Computed values

Q: What does r2SCAN+D3(BJ) give for HfTe2Se [P2_1/m, monoclinic]?
A: The mean distance from Se to its nearest neighbour is 2.701 Å and the mean distance from Te to its nearest neighbour is 2.844 Å.

Experiment gives unstrained Mn4N (Pm-3m) a saturation moment per atom of 0.24 μB (net moment per unit cell of Mn4N).
Q: What does r²SCAN give for antiperovskite tetramanganese nitride [Pm-3m, cubic] (uniaxial strain ∥ [001]: +1.5%, transverse dimensions constant)?
A: The net moment is 2.83 μB/atom.

Q: What does r2SCAN+D3(BJ)-ATM give for PdNa2O3 [C2/m, monoclinic]?
A: The volume is 10.9 Å³/atom.

Q: What does PBEsol give for Ge5STe4 [C2/m]?
A: The energy of formation is -0.10 eV/atom.

Task: estimate the PBEsol result for LaYBi2 [R-3m] (-1% biaxial strain in the (10-10) plane).
Answer: lowest optical phonon at the zone centre (negative if imaginary) 86.33 cm⁻¹

Task: estimate the PBEsol result for AlB2N3 [P3m1, trigonal] (under 2.5 GPa) (remark: without LO-TO splitting).
Answer: top optical phonon 1169 cm-1

Q: What does HSE06 give for AlGa3PSb3 [Cm, monoclinic] (ε_biax = -2% in the (010) plane)?
A: The theoretical band gap is 0.57 eV.

Q: What does HSE06+D3(BJ) give for TaPtSe3Te [Cm]?
A: The volume is 21.6 Å³/atom.

Q: What does PET-OMat-S (machine-learned potential) give for Ba3SrS4 [P4/mmm, tetragonal]?
A: The bulk modulus is 42 GPa.

Q: What does HSE06 give for NbSnPb2O6 [R3m, rhombohedral]?
A: The density of states within about 0.2 eV of the Fermi level is 0.190 states/eV per atom, the elastic constant C11 is 129.9 GPa, the elastic constant C12 is 72.52 GPa, the elastic constant C13 is 7.48 GPa, the elastic constant C33 is 57.08 GPa and the elastic constant C44 is 12.48 GPa.

Task: estimate the HSE12 result for K2Li2ZrSe4 [C2/m].
Answer: theoretical band gap 1.98 eV

Task: estimate the PET-OMat-S+D3(BJ) (machine-learned potential) result for Sb2Se2Te [R-3m, rhombohedral] (under uniaxial strain of -1% in the [11-20] direction).
Answer: lowest optical phonon at the zone centre (negative if imaginary) 61.84 cm⁻¹

Q: What does PET-OMAD-S (machine-learned potential) give for Hg2CdSTe2 [C222, orthorhombic]?
A: The lowest optical phonon at the zone centre (negative if imaginary) is -31.23 cm⁻¹.

Task: estimate the r²SCAN result for BaPbWO6 [P312] (at 2 GPa).
Answer: change in volume -2.728 %

Task: estimate the Stillinger-Weber (force field) result for Zn2SSe [P-4m2, tetragonal].
Answer: volume 21.3 Å³/atom

Q: What does HSE06 give for SnZrO4 [Cmmm, orthorhombic]?
A: The theoretical band gap is 3.89 eV.